[r2SCAN+rVV10] α-cristobalite SiO2(101) with 4.9 single silanols per nm², band of the O-H stretch of weakly hydrogen-bonded OH bonded to Si (the lower in wavenumber of 2 such; one mode per cell) at the reacting site before the step Ga-O-H* + HfCl4 → Ga-O-HfCl3* + HCl (earlier: GaMe3 binds at O-H and loses Me as CH4, then H2O replaces the grafted group's Me with OH, releasing CH4 (twice)), 1.6 nm² cell (remark: such values missed their lab check in r2SCAN+rVV10): vibrational frequency in the harmonic approximation = 3724 cm⁻¹, harmonic wavenumber ν̃ of the deuterated analogue (D instead of H) = 2713 cm⁻¹
[r²SCAN] GaN, Al_Ga–N_i pair, charge +2, C1 symmetry, local vibrational mode: the 8th highest of 8, in a phonon gap (remark: its lab check passed, but had no case like this): vibrational frequency in the harmonic approximation = 381 cm⁻¹
[rev-vdW-DF2] clean Mo(110), band of the wag of H bonded to Mo and Si (one mode per cell) at the reacting site after the step SiH4 → SiH3* + H*, in-plane cell area of 1.1 nm² (remark: such values missed their lab check in r2SCAN+rVV10; the product may have lower forms): vibrational frequency in the harmonic approximation = 330 cm⁻¹
[PBEsol] hydroxylated monoclinic HfO2(-111) with terminal and bridging OH densities of 2.3 and 2.3 nm⁻² respectively, band of the Si-O stretch of O bonded to two Hf and Si (one mode per cell) at the reacting site after the step O-H* + SiMe3(NMe2) → O-SiMe3* + HNMe2, in-plane cell area of 1.3 nm² (remark: such values missed their lab check in r2SCAN+rVV10; the product may have lower forms): vibrational frequency in the harmonic approximation = 870 cm⁻¹
[r2SCAN+rVV10] β-phase Si3N4 (0001) surface with areal densities of 6.0 NH2/nm² and 6.0 NH/nm², gain peak (mostly the N-H stretch of weakly hydrogen-bonded NH bonded to two Si) in the infrared difference spectrum (after less before, reacting groups only, field normal to the surface, 20 cm-1 line width) of the step N-H* + MoCl5 → N-MoCl4* + HCl, in-plane cell area of 1.5 nm² (remark: such values missed their lab check in r2SCAN+rVV10; other bonds also changed, which the equation doesn't show; the product may have lower forms): vibrational frequency in the harmonic approximation = 3472 cm⁻¹
[rev-vdW-DF2] hydroxylated α-Al2O3(0001), with 15.3 bridging OH per nm², band of the bend of OH bonded to two Al (mixed with the rock of CH3 bonded to Si; the lower in wavenumber of 2 such; 3 modes per cell) at the reacting site before the step O-SiMe3* + ZnEt2 → O-ZnEt* + SiMe3Et (earlier: SiMe3(NMe2) binds at O-H and loses NMe2 as HNMe2), 1.4 nm² cell (remark: such values missed their lab check in r2SCAN+rVV10): intensity-weighted ⟨ν̃_harm⟩ = 810 cm⁻¹
[r2SCAN+rVV10] clean Ru(0001), gain peak (mostly the bend of CH bonded to two C and Ru) in the infrared difference spectrum (after less before, reacting groups only, field normal to the surface, 20 cm-1 line width) of the step RuCp2 → C10H9Ru* + H* (RuCp2 dissociates at a C-H bond of a ring), in-plane cell area of 1.0 nm² (remark: such values missed their lab check in r2SCAN+rVV10; the product may have lower forms): vibrational frequency in the harmonic approximation = 1013 cm⁻¹
[PBEsol] H/Si(001)-(2×1) (fully covered apart from the reacting sites), band of the antisymmetric deformation of SiH3 bonded to C (2 modes per cell) at the reacting site after the step Si2H6(g) → SiH3* + SiH3* (at the two atoms of one dimer (bare Si and bare C)), in-plane cell area of 2.4 nm² (remark: the product may have lower forms): intensity-weighted ⟨ν̃_harm⟩ = 889 cm⁻¹